Computed values

Q: What does HISS give for orthorhombic AlTi2HfN (Cmcm)?
A: The average volume per atom is 14 Å^3/atom.

Task: estimate the PET-OMat-S (machine-learned potential) result for trigonal CuNaBrI (P3m1).
Answer: average volume per atom 32 Å^3/atom

Task: estimate the BEEF-vdW result for orthorhombic RuSiTe4 (Pca21) ((2,2) superlattice).
Answer: average volume per atom 26 Å^3/atom

Task: estimate the SevenNet-0 (machine-learned potential) result for Y10CP (R-3m) (1 + 1 superlattice).
Answer: average volume per atom 29 Å^3/atom